Simulation summary

compound & symmetry & case & functional & remark & result \\
\hline
ScAlO3 perovskite & Pnma & Pb substituting for Sc, 1 in 8 & r2SCAN & - & net magnetic moment of the simulation cell (spin only) 1 μB; max. atomic spin moment m$_{s}$ 0.205 μB \\
Al$_{3}$AsIn$_{4}$Sb$_{6}$ & Cm, monoclinic & neutral As$_{\mathrm{i}}$, supercell of 42 atoms & r2SCAN & doubtful & net magnetic moment of the simulation cell (spin only) 0.498 μB; max. atomic spin moment m$_{s}$ 0.060 μB \\
Al$_{6}$AsPSb$_{4}$ & P1, triclinic & neutral P$_{\mathrm{i}}$, supercell of 48 atoms & PBEsol & - & net magnetic moment of the simulation cell (spin only) 1 μB; max. atomic spin moment m$_{s}$ 0.265 μB \\
wurtzite MgSe & P63mc & Sb substituting for Se, 1 in 24 & r2SCAN+rVV10 & - & net magnetic moment of the simulation cell (spin only) 1 μB; max. atomic spin moment m$_{s}$ 0.347 μB \\
NaMg2AlS4 & I-42m & neutral Na vacancy, 64-atom cell & PBEsol & - & net magnetic moment of the simulation cell (spin only) 1 μB; max. atomic spin moment m$_{s}$ 0.121 μB \\
Al$_{4}$As$_{3}$Ga$_{2}$Sb$_{3}$ & P3m1, trigonal & neutral Ga$_{\mathrm{As}}$ (next to 1 Al and 3 Ga), supercell of 48 atoms & LDA & doubtful: the moment doesn't fit the electron count, so bands are partly filled on this k-mesh & net magnetic moment of the simulation cell (spin only) 1.575 μB; max. atomic spin moment m$_{s}$ 0.172 μB \\
MgZnS2 & P-4m2 & Sb substituting for Zn, 1 in 8 & r2SCAN & - & net magnetic moment of the simulation cell (spin only) 1 μB; max. atomic spin moment m$_{s}$ 0.306 μB \\
Br$_{2}$CsTl & R$\bar{3}$m, rhombohedral & Te$_{\mathrm{Br}}$, 1 out of 14 & LDA & - & net magnetic moment of the simulation cell (spin only) 0.997 μB; max. atomic spin moment m$_{s}$ 0.315 μB \\
AlI$_{4}$Tl & P2$_{1}$/c, monoclinic & neutral Cu$_{\mathrm{i}}$, supercell of 24 atoms & r2SCAN & - & net magnetic moment of the simulation cell (spin only) 1 μB; max. atomic spin moment m$_{s}$ 0.122 μB \\
CuGaO$_{4}$Si & I2$_{1}$2$_{1}$2$_{1}$, orthorhombic & neutral F$_{\mathrm{i}}$, supercell of 28 atoms & LDA & - & net magnetic moment of the simulation cell (spin only) 1 μB; max. atomic spin moment m$_{s}$ 0.305 μB \\
Co2GeSi & R3 & Cu substituting for Ge (site 2 of 2), 1 in 8 & r2SCAN & doubtful: the moment doesn't fit the electron count, so bands are partly filled on this k-mesh & net magnetic moment of the simulation cell (spin only) 4.875 μB; max. atomic spin moment m$_{s}$ 0.823 μB \\
tetragonal spinel Cu$_{2}$GeO$_{4}$ & - & Co$_{\mathrm{Cu}}$, 1 out of 8 & r2SCAN & not the ground state & net magnetic moment of the simulation cell (spin only) 10 μB; max. atomic spin moment m$_{s}$ 2.611 μB \\
Al$_{3}$Ga$_{2}$N$_{8}$Sc$_{3}$ & P3m1, trigonal & Zn$_{\mathrm{Ga}}$ (site 2 of 2), 1 out of 6 & PBEsol & doubtful: the cell isn't fully relaxed & net magnetic moment of the simulation cell (spin only) 0.716 μB; max. atomic spin moment m$_{s}$ 0.106 μB \\
LiTaIrAl & F-43m & neutral Ta-on-Li antisite, 32-atom cell & r2SCAN & doubtful: the moment doesn't fit the electron count, so bands are partly filled on this k-mesh & net magnetic moment of the simulation cell (spin only) 2.214 μB; max. atomic spin moment m$_{s}$ 0.784 μB \\
Fr$_{2}$MgS$_{2}$ & Ibam, orthorhombic & neutral V$_{\mathrm{Fr}}$, supercell of 30 atoms & PBEsol & doubtful: the moment doesn't fit the electron count, so bands are partly filled on this k-mesh & net magnetic moment of the simulation cell (spin only) 0.524 μB; max. atomic spin moment m$_{s}$ 0.067 μB \\
Fr4ClBr3 & Pm-3m & S substituting for Br, 1 in 12 & PBEsol & - & net magnetic moment of the simulation cell (spin only) 1 μB; max. atomic spin moment m$_{s}$ 0.839 μB \\
Hf$_{3}$S$_{5}$Se$_{5}$Sn$_{2}$ & P3m1, trigonal & neutral V$_{\mathrm{Se}}$ (site 3 of 5), supercell of 45 atoms & r2SCAN+rVV10 & doubtful: the moment doesn't fit the electron count, so bands are partly filled on this k-mesh & net magnetic moment of the simulation cell (spin only) 1.813 μB; max. atomic spin moment m$_{s}$ 0.263 μB \\
Ba$_{3}$O$_{5}$V & I4/mcm, tetragonal & neutral Ba$_{\mathrm{i}}$, supercell of 36 atoms & WC & - & net magnetic moment of the simulation cell (spin only) 6 μB; max. atomic spin moment m$_{s}$ 1.482 μB \\
chalcopyrite GeMgP$_{2}$ & - & Ag$_{\mathrm{Mg}}$, 1 out of 10 & r2SCAN+D3(BJ) & - & net magnetic moment of the simulation cell (spin only) 0.919 μB; max. atomic spin moment m$_{s}$ 0.122 μB \\
AgAlCoTi & P4mm, tetragonal & neutral V$_{\mathrm{Co}}$, supercell of 32 atoms & PBEsol & doubtful & net magnetic moment of the simulation cell (spin only) 2.428 μB \\
AlIn$_{2}$N$_{5}$Sc$_{2}$ & R$\bar{3}$m, rhombohedral & Ti$_{\mathrm{Sc}}$, 1 out of 8 & LDA & doubtful & net magnetic moment of the simulation cell (spin only) 0.103 μB; max. atomic spin moment m$_{s}$ 0.058 μB \\
AgO$_{8}$P$_{3}$ & C2/m, monoclinic & Pt$_{\mathrm{Ag}}$, 1 out of 4 & r2SCAN & - & net magnetic moment of the simulation cell (spin only) 1 μB \\
La$_{3}$O$_{6}$Sc & Cmc2$_{1}$, orthorhombic & H$_{\mathrm{O}}$ (site 1 of 4), 1 out of 24 & PBEsol & - & net magnetic moment of the simulation cell (spin only) 1 μB; max. atomic spin moment m$_{s}$ 0.077 μB \\
Br$_{3}$CsCu & I4/mmm, tetragonal & neutral V$_{\mathrm{Br}}$ (site 1 of 2), supercell of 30 atoms & r2SCAN & doubtful & net magnetic moment of the simulation cell (spin only) 1.02 μB \\
cinnabar-type CdTe & P3$_{1}$21, trigonal & Mo$_{\mathrm{Cd}}$, 1 out of 12 & PBEsol & doubtful: the moment doesn't fit the electron count, so bands are partly filled on this k-mesh & net magnetic moment of the simulation cell (spin only) 2.11 μB; max. atomic spin moment m$_{s}$ 1.608 μB \\
Ca6RuO8 & I4/mmm & neutral H interstitial, 30-atom cell & HSE06 & - & net magnetic moment of the simulation cell (spin only) 3 μB; max. atomic spin moment m$_{s}$ 1.399 μB \\
MnNa$_{2}$O$_{6}$Te & R3, rhombohedral & Fe$_{\mathrm{Mn}}$, 1 out of 4 & PBEsol & - & net magnetic moment of the simulation cell (spin only) 11 μB; max. atomic spin moment m$_{s}$ 2.485 μB \\
Ba$_{2}$O$_{7}$Ta$_{2}$ & Cmcm, orthorhombic & Cs$_{\mathrm{Ba}}$ (12-fold site), 1 out of 8 & r2SCAN+D3(BJ) & - & net magnetic moment of the simulation cell (spin only) 0.993 μB; max. atomic spin moment m$_{s}$ 0.062 μB \\
Ruddlesden-Popper Ba$_{2}$O$_{4}$Sn & - & Nb$_{\mathrm{Sn}}$, 1 out of 5 & SOGGA & doubtful & net magnetic moment of the simulation cell (spin only) 0.274 μB; max. atomic spin moment m$_{s}$ 0.163 μB \\
AlN$_{6}$Sc$_{5}$ & Pmmm, orthorhombic & neutral V$_{\mathrm{Sc}}$ (site 1 of 3), supercell of 48 atoms & r2SCAN & doubtful: the moment doesn't fit the electron count, so bands are partly filled on this k-mesh & net magnetic moment of the simulation cell (spin only) 1.283 μB; max. atomic spin moment m$_{s}$ 0.195 μB \\
Cs$_{2}$Li$_{2}$Se$_{4}$Th & C2/m, monoclinic & neutral V$_{\mathrm{Se}}$ (4-fold site), supercell of 27 atoms & MS1 & - & net magnetic moment of the simulation cell (spin only) 0.000 μB; max. atomic spin moment m$_{s}$ 0.001 μB \\
ilmenite NiTiO3 & R-3 & Mg substituting for Ni, 1 in 8 & r2SCAN & not the ground state & net magnetic moment of the simulation cell (spin only) 14 μB; max. atomic spin moment m$_{s}$ 1.657 μB \\